Simulation summary

[HSE] Y2Sc3In3N8 (Cmm2), neutral Sc monovacancy (site 1 of 2), calculated in a cell of 32 atoms: theoretical widest gap near the Fermi level = 1.586 eV, theoretical gap between filled and empty levels = 0.000 eV, net spin moment of the cell = 3 μB, largest spin moment on one atom = 0.450 μB
[HSE] ScGa2AlN4 (P-4m2), neutral Ga monovacancy, calculated in a cell of 32 atoms (remark: doubtful: a hybrid seldom loses a moment, so this one has probably kept a false state from its start): theoretical widest gap near the Fermi level = 1.826 eV, theoretical gap between filled and empty levels = 0.000 eV, net spin moment of the cell = 0.000 μB, largest spin moment on one atom = 0.000 μB
[DSH] rocksalt strontia (Fm-3m), O-site As, 1 out of 16: theoretical widest gap near the Fermi level = 3.366 eV, theoretical gap between filled and empty levels = 0.000 eV, largest spin moment on one atom = 0.403 μB [expt.: undoped SrO (Fm-3m): band gap = 5.7 eV]
[HSE] LaTaO4 (lanthanum tantalate) (Cmc2_1), Ta-site Ce, 1 out of 4: theoretical widest gap near the Fermi level = 2.270 eV, theoretical gap between filled and empty levels = 1.923 eV, net spin moment of the cell = 1 μB, largest spin moment on one atom = 0.488 μB
[HSE] SrPbTi2O6 (C2/m): theoretical widest gap near the Fermi level = 3.969 eV, theoretical gap between filled and empty levels = 3.969 eV [expt.: Pb0.5Sr0.5TiO3 (alloy): optical gap = 3.55 eV (film)]
[LDA] CdP2 (Pna21): theoretical widest gap near the Fermi level = 1.324 eV, theoretical gap between filled and empty levels = 1.324 eV [expt.: CdP2 (phase not stated): band gap = 2.02 eV]
[HSE] Rb3KNa2Bi2 (P3m1): theoretical widest gap near the Fermi level = 0.394 eV, theoretical gap between filled and empty levels = 0.394 eV
[HSE] CdIn2O4 (cadmium indate) (I4_1/amd), Cd-site Co, 1 out of 4 (remark: doubtful): theoretical widest gap near the Fermi level = 1.879 eV
[DSH] monoclinic indium vanadate (C2/m): theoretical widest gap near the Fermi level = 6.163 eV, theoretical gap between filled and empty levels = 6.163 eV
[PBE0] PdTl2Cl6 (Fm-3m): theoretical widest gap near the Fermi level = 2.960 eV, theoretical gap between filled and empty levels = 2.960 eV
[rev-vdW-DF2] 1T-platinum(IV) sulfide, Pt-site Hf, 1 out of 9: theoretical widest gap near the Fermi level = 0.630 eV, theoretical gap between filled and empty levels = 0.630 eV [expt.: undoped PtS2 (P-3m1): band gap = 0.95 eV]
[HSE] KNa2Au3As2 (R-3m), neutral K monovacancy, calculated in a cell of 32 atoms: theoretical widest gap near the Fermi level = 0.621 eV, theoretical gap between filled and empty levels = 0.000 eV
[HSE] CdAs2 (I4122), Mg substituting for Cd, 1 in 8: theoretical widest gap near the Fermi level = 1.076 eV, theoretical gap between filled and empty levels = 1.076 eV [expt.: undoped CdAs2 (I4122): band gap = 1.0 eV (298 K)]
[r²SCAN] double perovskite Ba2InSbO6, Sb-site P, 1 out of 4: theoretical widest gap near the Fermi level = 1.032 eV, theoretical gap between filled and empty levels = 1.032 eV
[r²SCAN+SOC] Mg3ZnSe4 (P-43m): theoretical widest gap near the Fermi level = 2.681 eV, theoretical gap between filled and empty levels = 2.681 eV
[r²SCAN] K3TcC4N4O2 (P-1): theoretical widest gap near the Fermi level = 2.586 eV, theoretical gap between filled and empty levels = 2.586 eV
[HSE] InGa3Al2N6 (Pmm2): theoretical widest gap near the Fermi level = 2.686 eV, theoretical gap between filled and empty levels = 2.686 eV
[HSE] cubic BaSnO3 (Pm-3m), Ta substituting for Ba, 1 in 7: theoretical widest gap near the Fermi level = 1.768 eV, theoretical gap between filled and empty levels = 0.000 eV [expt.: undoped BaSnO3 (perovskite, Pm-3m): band gap = 3.1 eV]
[HISS] beta-Al2TiO5 (Cmcm), Ge substituting for O (next to 3 Al and 1 Ti), 1 in 30: theoretical widest gap near the Fermi level = 3.145 eV, theoretical gap between filled and empty levels = 2.579 eV
[PBEsol+D3(BJ)] N2H3I3 (P2_1/m), neutral H monovacancy (site 1 of 2), calculated in a cell of 32 atoms (remark: doubtful): theoretical widest gap near the Fermi level = 0.496 eV
[r²SCAN] tetragonal PbTiO3 (P4mm), Ag substituting for Ti, 1 in 8 (remark: doubtful: the moment doesn't fit the electron count, so bands are partly filled on this k-mesh): theoretical widest gap near the Fermi level = 1.792 eV, theoretical gap between filled and empty levels = 0.000 eV
[SCAN0] CsRbAg2ZrTe4 (P2), Te-site Bi (site 1 of 2), 1 out of 16 (remark: doubtful): theoretical widest gap near the Fermi level = 1.702 eV
[HSE] LaFI2, 2D slab: theoretical widest gap near the Fermi level = 3.870 eV, theoretical gap between filled and empty levels = 3.870 eV
[WC] Cu2Te2O5Cl2 (P-4) (remark: not the ground state): theoretical widest gap near the Fermi level = 1.159 eV, theoretical gap between filled and empty levels = 0.206 eV